According to r²SCAN+rVV10, an Al atom (in CH3Al; bonded to C, and to 3 O of the surface) of the adsorbed product of the step O-H* + O-AlMe2* → (O)2AlMe* + CH4 (earlier: AlMe3 monomer binds at O-H and loses Me as CH4) on amorphous Ta2O5 with a surface OH density of 4.7 nm⁻² (coverage = 0.79/nm2) (remark: one small patch, and a learned potential made the glass; the surface is metastable, as it has a lower form; the product may have lower forms) has a r(Al-C) of 1.94 Å, a shortest Al–O bond length to the surface of 1.75 Å, a longest adsorbate–surface Al–O bond of 1.89 Å and a height above the topmost non-hydrogen atom of the adsorbate-free surface of -1.3 Å.
According to r²SCAN+rVV10, an Al atom (bonded to C and 2 Cl, and to Co of the surface) of intact adsorbed AlMeCl2 on pristine CoSi2(111) terminated by a complete Si–Co–Si triple layer (coverage = 0.91/nm2) (remark: at best metastable, as a reacted form is lower) has a r(Al-C) of 1.94 Å, a r(Al-Cl) of 2.33 Å, a r(Al_ads–Co_surf) of 2.40 Å and a height above the topmost non-hydrogen atom of the adsorbate-free surface of 1.8 Å.